Computed values

According to SCAN+rVV10, a (100) slab of tetragonal SnInRh2 (space group No. 139) (4.4 Å thick film) has a surface energy per unit area of 1.3 J/m^2.

According to PBEsol, the neutral gallium vacancy (11-fold site) in tetragonal Ga5ZnY (space group No. 123) (supercell of 28 atoms) has a mean density of states in a window of roughly ±0.4 eV centred on E_F of 0.357 states/eV per atom.

According to HISS, a (010) slab of monoclinic CdPb3SSe3 (space group No. 8) (8.4 Å thick film) (remark: doubtful: it includes the strain energy of another functional's geometry) has a surface energy per unit area of 0.2 J/m^2.

At the SevenNet-0 (machine-learned potential) level, a (100) slab of tetragonal MgBa2F6 (space group No. 139) (4.0 Å thick film) shows a surface energy per unit area of 0.3 J/m^2.

At the PBEsol level, tetragonal TiZrSi (space group No. 139) shows an E_f of -0.8 eV/atom.

At the LDA level, a sheet of monoclinic InSb3STe5 (space group No. 8) (3 layers thick) (remark: doubtful) shows a VBM depth below vacuum of 5.3 eV.

According to HSE06, the (001) surface of Ag2ZnF5 (space group Cmcm) (15.9 Å film) has a computed E_gap of 0.0 eV.

According to PBEsol, a zirconium-on-aluminum substitution in monoclinic NbAlO4 (sublattice concentration 1/6) (remark: doubtful) has a substitutional energy of 0.4 eV.

At the r²SCAN+SOC level, a (110) slab of tetragonal RhRu4Sc5 (space group No. 123) (9.0 Å thick film) (remark: doubtful: it includes the strain energy of another functional's geometry) shows a surface energy per unit area of 2.0 J/m^2.

At the MACE-MPA-0 (machine-learned potential) level, a (100) slab of monoclinic Zn4CdMgO6 (space group No. 12) (19.5 Å thick film) shows a surface energy per unit area of 0.7 J/m^2.

At the PBEsol level, hexagonal BeLiAs (space group No. 186) shows an E_f of -0.5 eV/atom.

According to PBEsol, monoclinic MoBi2O6 (space group No. 12) has an E_f of -1.7 eV/atom.